First-principles data

When diffusion of the W self-interstitial along the (112)[1-10] symmetric tilt grain boundary in C11b WSi2 is calculated with PBEsol (remark: not checked against measurements; a path might leave an antisite behind; may depend on the cell's width), the migration energy barrier in the [11-1] direction is 2.80 eV, the excess migration barrier over bulk for the easiest direction is 0.68 eV and the migration barrier in the easiest direction minus the bulk's, plus the segregation energy is -5.97 eV.
When Ti migration by the vacancy mechanism in hcp Ru (P63/mmc) (path: the lowest for long-range travel, on Ru's site, paired with a vacancy of Ru) is calculated with r2SCAN, the migration energy ΔEm is 2.27 eV.
We ran HSE06 on r2SCAN geometries on nickel interstitial migration in TiAlN2 (titanium aluminum nitride) (No. 141) (an ordered alloy) (remark: not checked against measurements; a hybrid on so coarse a k-mesh is unreliable in a metal) and found that its diffusion barrier along [100] is 1.25 eV.
When aluminum–calcium divacancy in intermetallic Al4Ca (No. 139) is calculated with RPBE (remark: the same calculation in r2SCAN missed its lab check on diffusion in compounds; a lower path may exist), the in-plane migration energy Em (⊥ c) is 1.62 eV, the Q⊥c (formation plus migration), stoichiometric crystal at 300 °C is 2.62 eV and the basal-plane migration barrier relative to the lowest metastable state on the path is 1.45 eV.